First-principles data

formula, symmetry, method, result
langasite-type Ba3Ga3O14Si2Ta, -, r²SCAN, pressure coefficient of the band gap dE_g/dP 48.7 meV/GPa; computed ∂E_g/∂(ln V) -4.90 eV; computed change in the smallest direct energy gap per unit volumetric strain -4.92 eV; bulk modulus 101 GPa
AgAlCaF6, #163, r²SCAN, pressure coefficient of the band gap dE_g/dP -29.6 meV/GPa; computed ∂E_g/∂(ln V) 1.13 eV; computed change in the smallest direct energy gap per unit volumetric strain 1.19 eV; bulk modulus 38.2 GPa
RbHSeO4, P1, r²SCAN, pressure coefficient of the band gap dE_g/dP 53.8 meV/GPa; computed ∂E_g/∂(ln V) -1.06 eV; computed change in the smallest direct energy gap per unit volumetric strain -1.06 eV; bulk modulus 19.6 GPa
O6RbScSe2, #186, r²SCAN, pressure coefficient of the band gap dE_g/dP -35.1 meV/GPa; computed ∂E_g/∂(ln V) 0.90 eV; computed change in the smallest direct energy gap per unit volumetric strain 1.16 eV; bulk modulus 25.7 GPa
Na6CaCl8, Fm-3m, r²SCAN, pressure coefficient of the band gap dE_g/dP 165 meV/GPa; computed ∂E_g/∂(ln V) -3.67 eV; computed change in the smallest direct energy gap per unit volumetric strain -3.67 eV; bulk modulus 22.2 GPa
Hf2TiO6, P42/mnm, r²SCAN, pressure coefficient of the band gap dE_g/dP 17.8 meV/GPa; computed ∂E_g/∂(ln V) -4.03 eV; computed change in the smallest direct energy gap per unit volumetric strain -3.57 eV; bulk modulus 226 GPa
BaCuF7Fe, #9, r2SCAN+U, "pressure coefficient of the band gap dE_g/dP -6.2 meV/GPa; computed ∂E_g/∂(ln V) 0.41 eV; computed change in the smallest direct energy gap per unit volumetric strain 0.42 eV; relative change in magnetic moment per unit volumetric strain, (dM/M)/(dV/V) 0.01; bulk modulus 65.1 GPa"
CeMnO4Rb2, #10, r2SCAN+U, "pressure coefficient of the band gap dE_g/dP -20.7 meV/GPa; computed ∂E_g/∂(ln V) 1.68 eV; computed change in the smallest direct energy gap per unit volumetric strain 1.68 eV; relative change in magnetic moment per unit volumetric strain, (dM/M)/(dV/V) 0.03; bulk modulus 81.2 GPa"
Al2O12Se4Zn, #7, r²SCAN, pressure coefficient of the band gap dE_g/dP -4.1 meV/GPa; computed ∂E_g/∂(ln V) 0.28 eV; computed change in the smallest direct energy gap per unit volumetric strain 0.63 eV; bulk modulus 68.9 GPa
AgAlHg2Se4, #121, r2SCAN+rVV10, pressure coefficient of the band gap dE_g/dP 41.9 meV/GPa; computed ∂E_g/∂(ln V) -2.39 eV; computed change in the smallest direct energy gap per unit volumetric strain -2.39 eV; bulk modulus 57.1 GPa
K2FeC4O4, Fddd, r²SCAN, pressure coefficient of the band gap dE_g/dP -30.4 meV/GPa; computed ∂E_g/∂(ln V) 0.67 eV; computed change in the smallest direct energy gap per unit volumetric strain 0.71 eV; bulk modulus 22.1 GPa
Co3Cu4O12Y, #204, r2SCAN+U, "pressure coefficient of the band gap dE_g/dP 3.9 meV/GPa; computed ∂E_g/∂(ln V) -0.82 eV; computed change in the smallest direct energy gap per unit volumetric strain -0.69 eV; relative change in magnetic moment per unit volumetric strain, (dM/M)/(dV/V) 0.33; bulk modulus 210 GPa"
BeS2Zn, #33, r²SCAN, pressure coefficient of the band gap dE_g/dP -0.8 meV/GPa; computed ∂E_g/∂(ln V) 0.07 eV; bulk modulus 87.2 GPa
SrAl2Te2Se2, Cccm, r2SCAN+rVV10, pressure coefficient of the band gap dE_g/dP -9.8 meV/GPa; computed ∂E_g/∂(ln V) 0.29 eV; computed change in the smallest direct energy gap per unit volumetric strain -0.16 eV; bulk modulus 29.5 GPa
Hf3Pt4Sb4, #121, r²SCAN, pressure coefficient of the band gap dE_g/dP 21.9 meV/GPa; computed ∂E_g/∂(ln V) -2.80 eV; computed change in the smallest direct energy gap per unit volumetric strain -5.21 eV; bulk modulus 128 GPa
B2GeS4, #66, r²SCAN, pressure coefficient of the band gap dE_g/dP 17.6 meV/GPa; computed ∂E_g/∂(ln V) -0.97 eV; bulk modulus 55.0 GPa